DFT results

r2SCAN+rVV10 run on Ba2HgO2Cl2 (space group C2/m), (001) surface finished: depth of the conduction band minimum below the vacuum level in semilocal DFT = 1.79 eV, semilocal IP = 5.72 eV
DFT-r2SCAN run on Al2 C2 Hf1 Nb3 (space group #194), (202̄1)-oriented surface finished: γ_surf = 2.29 J m-2
PBE0 run on Ho2Ti2O7 (space group Fd-3m) (remark: without LO-TO splitting) finished: highest optical phonon frequency at Γ = 807 cm⁻¹
the study of doping limits (r2SCAN, against HSE06's band edges) run on chalcopyrite MgSiAs₂ finished: n-type doping limit below the conduction band minimum = 0.076 eV, VBM-referenced Fermi energy at the hole-doping limit = 0.04 eV
DFT-r2SCAN run on Nb4W2Mo3 (space group P-3m1) finished: net magnetization = 0.00 μB per atom
r2SCAN+rVV10 run on rock-salt CaTe (space group Fm-3m), (100) surface finished: IP = 4.87 eV
RPBE run on Cu1 Sc2 Si3 (space group #69), (111)-oriented surface finished: non-dissociative N₂ adsorption energy with the RPBE functional = -0.20 eV
DFT-r2SCAN run on MgZr6Sn (space group P-6m2), dilute Bi solute finished: enthalpy of solution of Bi = -1.19 eV, enthalpy of dissolution per Bi atom at saturation = 0.11 eV, V(cell with one Bi solute) − V(pristine cell) = 3.1 Å^3
DFT-r2SCAN run on Al3 Au2 Ca1 (space group #12) finished: calculated Eg = 0.00 eV
DFT-r2SCAN run on Cs1 Nd1 O8 W2 (space group #15) finished: volume = 14.4 Å3/atom
DD-r2SCANH with spin-orbit coupling run on Ba2 Hf1 O6 Ti1 (space group #225) finished: calculated Eg = 4.58 eV [lab value: BaHf0.5Ti0.5O3 (alloy, amorphous): optical gap 4.6 eV (film, spectroscopic ellipsometry)]
r2SCAN+rVV10 run on Ag2 F6 Si1 (space group #164) finished: calculated Eg = 2.88 eV
DFT-r2SCAN run on Er2 O4 Sr1 (space group #62) (remark: 4f levels left out) finished: calculated Eg = 4.33 eV
DFT-r2SCAN run on N3 V1 Zn2 (space group #36) finished: volume = 11.5 Å3/atom
r2SCAN+rVV10 run on t-PtBi₂, Hᵢ center finished: H–host binding energy for a single guest atom = -0.61 eV, change in cell volume induced by one extra hydrogen atom = 3.4 Å^3, change in total cell magnetisation on addition of one hydrogen atom = 0.00 Bohr magnetons
DFT-r2SCAN run on N2 O1 Ti1 Zn2 (space group #36) finished: volume = 12.1 Å3/atom